Computed values

According to r2SCAN+rVV10, a surface Ta atom (bonded to 14 Ta, and to N of the adsorbate; 2.2 Å below the adsorbate-free surface's top heavy atom) beside reacted NF3 (split into N (on Ta) and 3 × F (on Ta)) on pristine tantalum (110) substrate (coverage 0.81 per nm²) (remark: other products may be lower) has a length of the shortest tantalum–tantalum bond of 2.84 angstrom, a maximum bond distance r_max(Ta–Ta) of 3.36 angstrom and a length of the Ta-N bond to the adsorbed species of 2.34 angstrom.